Calculated properties

## single Ru adatom on the Cu_0.75Sn_0.25 top layer of Cu(111)
transition-state theory on PBEsol with r2SCAN+rVV10's prefactor results
remark: not checked against measurements; functionals disagree on its spin; the added element's arrangement is assumed; the prefactor is assumed, and may be tenfold off
single-path rate of place exchange between adatom and surface atom at 25 °C: 3.3e-06 s⁻¹
single-path rate of place exchange between adatom and surface atom at 100 °C: 0.013 s⁻¹
single-path rate of place exchange between adatom and surface atom at 250 °C: 160 s⁻¹
single-path rate of place exchange between adatom and surface atom at 400 °C: 29000 s⁻¹

## isolated Mo adatom on W(211)
transition-state theory on RPBE with PBEsol's prefactor results
remark: the same calculation in r2SCAN+rVV10 missed its lab check on barriers; the prefactor is assumed, and may be tenfold off
single-path rate of place exchange between adatom and surface atom at 25 °C: 6.4e-19 s⁻¹
single-path rate of place exchange between adatom and surface atom at 100 °C: 9.2e-13 s⁻¹
single-path rate of place exchange between adatom and surface atom at 250 °C: 9.8e-06 s⁻¹
single-path rate of place exchange between adatom and surface atom at 400 °C: 0.076 s⁻¹

## single Mo adatom on the Ta_0.75Ir_0.25 top layer of Ta(110)
transition-state theory on PBEsol with r2SCAN+rVV10's prefactor results
remark: not checked against measurements; the added element's arrangement is assumed; the prefactor is assumed, and may be tenfold off
single-path rate of place exchange between adatom and surface atom at 25 °C: 1.9e-10 s⁻¹
single-path rate of place exchange between adatom and surface atom at 100 °C: 6.5e-06 s⁻¹
single-path rate of place exchange between adatom and surface atom at 250 °C: 0.96 s⁻¹
single-path rate of place exchange between adatom and surface atom at 400 °C: 710 s⁻¹